DFT results

compound & space group & case & functional & remark & CBM depth below vacuum [eV] & measured \\
\hline
monoclinic GeSiO4 (001) surface & No. 14 & 7.0 Å slab & PBE+D3(BJ) & - & 4.06 & - \\
NiO & P42/mmc & (101) surface, 4.9 Å film & PBEsol+U & - & 5.09 & NiO (Fm-3m): electron affinity = 1.8 eV (given as conduction band level) \\
trigonal MoSSe & No. 164 & 2D form, 3 layers thick & MS2 & doubtful & 4.66 & - \\
orthorhombic NaO4Cl (001) surface & No. 63 & 14.2 Å slab & DFT (PBEsol) & - & 2.13 & - \\
brookite (TiO2) & - & (010)-oriented surface, 9.2 Å slab & DFT (PBEsol) & - & 5.31 & TiO2 (phase not stated): electron affinity = 4.1 eV \\
zincblende SiGe (110) surface & - & slab thickness 11.7 Å, H-passivated & rSCAN & - & 3.46 & - \\
Al2SeS & - & Cd substituting for Al (next to 1 Al and 3 S) in a sheet, 7.14% Cd & RPBE & doubtful & 5.44 & - \\
alpha-Ga2O3 (0001) surface & No. 167 & 9.0 Å slab & BLYP & - & 3.81 & Ga2O3 (C2/m): electron affinity = 4 eV \\
monoclinic In2SeS & No. 11 & 2D form, 2 layers thick & DFT (LDA) & - & 4.24 & - \\
rocksalt RbH (110) surface & No. 225 & 12.6 Å slab & PBE+D4 & - & 0.75 & - \\
rhombohedral PbSnSTe (11-20) surface & No. 160 & 6.6 Å slab & DFT (PBE) & - & 3.98 & - \\
orthorhombic SnSiO4 (010) surface & No. 65 & 9.7 Å slab & DFT (PBEsol) & - & 5.71 & - \\
AlVO4 & I-4m2 & (100) surface, 3.7 Å film & DFT (PBE) & - & 5.00 & - \\
chalcopyrite ZnGeP2 (110) surface & - & 5.8 Å slab & DFT (LDA) & - & 5.35 & ZnGeP2 (I-42d): electron affinity = 3.5 eV \\
NaCl-type SrO (110) surface & - & 7.2 Å slab & DFT (LDA) & - & 1.54 & SrO (Fm-3m): electron affinity = 1 eV \\
MgSn3O4 & Pmm2 & sheet, 2 layers & r2SCAN+D3(BJ) & doubtful & 3.74 & - \\